Computed values

## Fe₄TaHf (No. 164)
r²SCAN, with independent particles results
imaginary part of the film's refractive index at 365 nm: 2.89
n_film(365 nm): 2.52

## carlfriesite (CaTe₃O₈)
r²SCAN with the gap of HSE06, with independent particles results
imaginary part of the film's refractive index at 365 nm: 0.00
n_film(365 nm): 2.33

## Co₃Mn₂Si (No. 65)
r²SCAN, with independent particles results
imaginary part of the film's refractive index at 365 nm: 3.34
n_film(365 nm): 3.05

## Tl2In (Cmmm)
r²SCAN, with independent particles results
imaginary part of the film's refractive index at 365 nm: 3.14
n_film(365 nm): 0.80

## TlAuSb (No. 33)
r²SCAN, with independent particles results
imaginary part of the film's refractive index at 365 nm: 3.29
n_film(365 nm): 1.77

## Ga₈Ag₃Tb₃ (No. 71)
r²SCAN, with independent particles results
imaginary part of the film's refractive index at 365 nm: 3.61
n_film(365 nm): 2.35

## HfY₂N₃ (No. 71)
r²SCAN, with independent particles results
imaginary part of the film's refractive index at 365 nm: 0.70
n_film(365 nm): 2.61

## WC-type ZrSe (P-6m2)
r²SCAN+rVV10, with independent particles results
imaginary part of the film's refractive index at 365 nm: 1.98
n_film(365 nm): 2.52

## Ta₃In₂Cl₉ (No. 12)
r²SCAN with the gap of HSE06, with independent particles results
imaginary part of the film's refractive index at 365 nm: 0.84
n_film(365 nm): 2.70

## Sc₅SbTe₄ (No. 87)
r²SCAN+rVV10, with independent particles results
imaginary part of the film's refractive index at 365 nm: 1.35
n_film(365 nm): 2.72

## Ga₂Pt₅Fe (No. 65)
r²SCAN, with independent particles results
imaginary part of the film's refractive index at 365 nm: 3.15
n_film(365 nm): 2.31

## ThCr2Si2-type Pd₂SrSb₂
r²SCAN, with independent particles results
imaginary part of the film's refractive index at 365 nm: 1.89
n_film(365 nm): 1.91

## SnZnCu₂Te₃Se (No. 8)
r²SCAN+rVV10, with independent particles results
imaginary part of the film's refractive index at 365 nm: 1.38
n_film(365 nm): 3.42

## Sc₆SbO₁₂ (No. 148)
r²SCAN, with independent particles results
imaginary part of the film's refractive index at 365 nm: 0.02
n_film(365 nm): 2.06

## Pb₇Tl₄Ba₃ (No. 12)
r²SCAN, with independent particles results
imaginary part of the film's refractive index at 365 nm: 3.28
n_film(365 nm): 1.65

## Tm2CO (C2/c)
r²SCAN, with independent particles results
imaginary part of the film's refractive index at 365 nm: 1.06
n_film(365 nm): 2.31

## Mn₃Cu₂O₈ (No. 12)
r²SCAN with the gap of HSE06, with independent particles results
imaginary part of the film's refractive index at 365 nm: 0.40
n_film(365 nm): 2.94

## AlLa₅Te₄ (No. 87)
r²SCAN, with independent particles results
imaginary part of the film's refractive index at 365 nm: 1.07
n_film(365 nm): 2.73

## Heusler GaNbNi₂
r²SCAN, with independent particles results
imaginary part of the film's refractive index at 365 nm: 3.54
n_film(365 nm): 3.86

## Ca₂GeV₂O₈ (No. 12)
r²SCAN+U with the gap of HSE06, with independent particles results
imaginary part of the film's refractive index at 365 nm: 0.23
n_film(365 nm): 2.10

## Al₃PdY₃Si₂ (No. 189)
r²SCAN, with independent particles results
imaginary part of the film's refractive index at 365 nm: 2.83
n_film(365 nm): 2.62

## In3GaP4 (P-43m)
r²SCAN+rVV10 with the gap of HSE06, with independent particles results
imaginary part of the film's refractive index at 365 nm: 1.12
n_film(365 nm): 3.74

## Sn₂AgTe₃ (No. 164)
r²SCAN, with independent particles results
imaginary part of the film's refractive index at 365 nm: 3.89
n_film(365 nm): 1.74

## FeCuNa₂O₄ (No. 10)
r²SCAN+U with the gap of HSE06, with independent particles results
imaginary part of the film's refractive index at 365 nm: 1.17
n_film(365 nm): 2.28

## AlIn₃As₄ (No. 215)
r²SCAN+rVV10 with the gap of HSE06, with independent particles results
imaginary part of the film's refractive index at 365 nm: 1.39
n_film(365 nm): 3.41

## Co₄Ca₃Ge₄ (No. 217)
r²SCAN, with independent particles results
imaginary part of the film's refractive index at 365 nm: 2.11
n_film(365 nm): 2.35

## PdBa₂Si₃ (No. 69)
r²SCAN, with independent particles results
imaginary part of the film's refractive index at 365 nm: 2.13
n_film(365 nm): 2.63

## Cu3Au-type Pd₃Mn
r²SCAN, with independent particles results
imaginary part of the film's refractive index at 365 nm: 2.89
n_film(365 nm): 2.11

## CrNb₄Si₃ (No. 140)
r²SCAN, with independent particles results
imaginary part of the film's refractive index at 365 nm: 2.72
n_film(365 nm): 2.98

## MoScGe (No. 189)
r²SCAN, with independent particles results
imaginary part of the film's refractive index at 365 nm: 2.94
n_film(365 nm): 2.69

## BN (P63/mmc)
r²SCAN+rVV10 with the gap of HSE06, with independent particles results
imaginary part of the film's refractive index at 365 nm: 0.00
n_film(365 nm): 1.97

## W₅Li₇O₁₆ (No. 1)
r²SCAN+U with the gap of HSE06, with independent particles results
imaginary part of the film's refractive index at 365 nm: 0.28
n_film(365 nm): 2.50